Computed values

| compound | symmetry | system | theory | remark | result |
|---|---|---|---|---|---|
| Ca2Ir2Ga intermetallic | Immm, no. 71 | (100) surface, 6.0 Å thick film | DFT-r2SCAN | doubtful | density of states within about 0.2 eV of the Fermi level 0.650 states/eV per atom |
| CaNbRh2 intermetallic | P4/mmm, no. 123 | (110) surface, 8.9 Å thick film | DFT-PBEsol | - | density of states within about 0.2 eV of the Fermi level 0.824 states/eV per atom |
| Pt2PdGe4 (platinum palladium germanide) | R-3m, no. 166 | (11-20) surface, 7.9 Å thick film | DFT-r2SCAN | - | density of states within about 0.2 eV of the Fermi level 0.382 states/eV per atom |
| HfZrCS | R3m | (11-20) surface, 8.4 Å film | DFT-r2SCAN | - | density of states within about 0.2 eV of the Fermi level 0.370 states/eV per atom |
| YScSe2 (yttrium scandium selenide) | R3m, no. 160 | - | r2SCAN+SOC | - | density of states within about 0.2 eV of the Fermi level 0.296 states/eV per atom; mean Fermi velocity 2.866 10⁵ m/s |
| NbVMo2B4 | Amm2 | - | HISS | - | density of states within about 0.2 eV of the Fermi level 0.327 states/eV per atom |
| PdAuIn2 intermetallic | - | (110)-cut slab, with a thickness of about 12 Å | mBEEF | doubtful | density of states within about 0.2 eV of the Fermi level 0.286 states/eV per atom |
| ordered ScTa0.5Nb0.5Ge (001) surface | P-4m2, no. 115 | 14.7 Å thick film | DFT (LDA) | - | density of states within about 0.2 eV of the Fermi level 0.910 states/eV per atom |
| Ta4Mo5 intermetallic | I4/mmm, no. 139 | - | rev-vdW-DF2 | - | density of states within about 0.2 eV of the Fermi level 0.608 states/eV per atom |
| hexagonal Cr2N (10-10) surface | - | 16.3 Å thick film | DFT (LDA) | - | density of states within about 0.2 eV of the Fermi level 0.981 states/eV per atom |
| MgLa2 intermetallic | Cmcm, no. 63 | - | v2-sregTM | - | density of states within about 0.2 eV of the Fermi level 1.234 states/eV per atom |
| NaNiO2 (sodium nickel oxide) | Pmmn, no. 59 | - | DFT-PBEsol | - | density of states within about 0.2 eV of the Fermi level 0.295 states/eV per atom |
| Pt7Cu4 | P-1 | (010) surface, 9.2 Å film | DFT-PBEsol | - | density of states within about 0.2 eV of the Fermi level 1.030 states/eV per atom |
| Ni3Sn-type Ni3In (0001) surface | - | 10.4 Å thick film | DFT (LDA) | - | density of states within about 0.2 eV of the Fermi level 1.379 states/eV per atom; spin polarisation near the Fermi level -40.41 %; largest spin moment on one atom 0.235 μB |
| CoCu2Al4 intermetallic | R-3m, no. 166 | (11-20) surface, 5.5 Å thick film | DFT-PBEsol | - | density of states within about 0.2 eV of the Fermi level 0.520 states/eV per atom; largest spin moment on one atom 1.070 μB |
| Ni2InGa2 intermetallic | - | (10-10)-cut slab, ~11 Å thick, indexed on the ordered crystal's axes, outermost Ga replaced by Zn | DFT (LDA) | - | density of states within about 0.2 eV of the Fermi level 0.485 states/eV per atom |